{"compound": "InFI⁺ formation from gas-phase InF2I (e⁻ + InF2I → InFI⁺ + F + 2e⁻)", "method": "ωB97M-V//ωB97X-D3(BJ)", "remark": "not checked against measurements", "thermochemical threshold at 0 K [eV]": 12.45}
{"compound": "the gas-phase dissociative electron attachment e⁻ + Si(NH2)(OMe)3 → Si(OMe)3⁻ + NH2", "method": "r2SCAN-D4//ωB97X-D3(BJ)", "remark": "not checked against measurements", "thermochemical threshold at 0 K [eV]": 3.39}
{"compound": "ionizing electron–GeH3(NH2) collision in the gas phase that yields the GeH3 cation, a neutral NH2 fragment and 2 free electrons", "method": "ωB97M-V//ωB97X-D3(BJ)", "remark": "not checked against measurements", "thermochemical threshold at 0 K [eV]": 11.42}
{"compound": "gas-phase dissociative ionization e⁻ + ZrF4(NCMe) → ZrF4⁺ + MeCN + 2 e⁻", "system": "NCMe: acetonitrile", "method": "B2GP-PLYP-D3(BJ)//ωB97X-D3(BJ)", "remark": "not checked against measurements", "thermochemical threshold at 0 K [eV]": 14.84}
{"compound": "electron-induced cleavage of a free CF3NF2 molecule into neutral CF3, the NF2⁺ fragment ion and 2 outgoing electrons", "system": "parent molecule: pentafluoromethylamine", "method": "CCSD(T)//ωB97X-D3(BJ)", "thermochemical threshold at 0 K [eV]": 14.31}
{"compound": "gas-phase ion-pair formation e⁻ + AsHMe2 → AsHMe⁺ + CH3⁻ + e⁻", "method": "r2SCAN-D4//ωB97X-D3(BJ)", "remark": "not checked against measurements", "thermochemical threshold at 0 K [eV]": 11.29}
{"compound": "gas-phase dissociative electron attachment e⁻ + CrMe → Cr⁻ + CH3", "method": "ωB97M-V//ωB97X-D3(BJ)", "remark": "not checked against measurements", "thermochemical threshold at 0 K [eV]": 1.41}
{"compound": "gas-phase dissociative electron attachment e⁻ + RhCp(CO) → RhCp⁻ + CO", "method": "CCSD(T)//ωB97X-D3(BJ)", "remark": "not checked against measurements; some of this molecule's thresholds have a large triples correction; a ground state's spin is unsure", "thermochemical threshold at 0 K [eV]": 1.29}
{"compound": "gas-phase negative ion formation via e⁻ + ClCN → CN + Cl⁻", "system": "parent molecule: cyanogen chloride", "method": "ωB97M-V//ωB97X-D3(BJ)", "remark": "not checked against measurements", "thermochemical threshold at 0 K [eV]": 1.05}
{"compound": "the gas-phase ion-pair formation e⁻ + SiHFBr2 → SiHFBr⁺ + Br⁻ + e⁻", "method": "r2SCAN-D4//ωB97X-D3(BJ)", "remark": "not checked against measurements", "thermochemical threshold at 0 K [eV]": 8.71}
{"compound": "the gas-phase dissociative ionization e⁻ + CF3CH2I → CF3CH2⁺ (rearranged) + I + 2 e⁻", "system": "parent molecule: 1,1,1-trifluoro-2-iodoethane", "method": "ωB97M-V//ωB97X-D3(BJ)", "thermochemical threshold at 0 K [eV]": 11.14}
{"compound": "TeCl3⁺ formation from gas-phase TeCl4 (e⁻ + TeCl4 → TeCl3⁺ + Cl + 2e⁻)", "method": "B2GP-PLYP-D3(BJ)//ωB97X-D3(BJ)", "remark": "not checked against measurements", "thermochemical threshold at 0 K [eV]": 10.22}
{"compound": "gas-phase ion-pair formation e⁻ + SiI(OMe)2 → Si(OMe)2⁺ + I⁻ + e⁻", "method": "B2GP-PLYP-D3(BJ)//ωB97X-D3(BJ)", "remark": "not checked against measurements", "thermochemical threshold at 0 K [eV]": 6.87}
{"compound": "gas-phase dissociative ionization e⁻ + tBuNH2 → tBu⁺ + NH2 + 2 e⁻", "system": "parent molecule: tert-butylamine", "method": "ωB97M-V//ωB97X-D3(BJ)", "thermochemical threshold at 0 K [eV]": 10.21}
{"compound": "I⁻ + CClBr2⁺ ion-pair channel of gas-phase CClBr2I under electron impact", "method": "B2GP-PLYP-D3(BJ)//ωB97X-D3(BJ)", "remark": "not checked against measurements", "thermochemical threshold at 0 K [eV]": 6.57}
{"compound": "PbCl⁺ formation from gas-phase PbCl2 (e⁻ + PbCl2 → PbCl⁺ + Cl + 2e⁻)", "method": "PBE0-D3(BJ)//ωB97X-D3(BJ)", "remark": "not checked against measurements", "thermochemical threshold at 0 K [eV]": 10.83}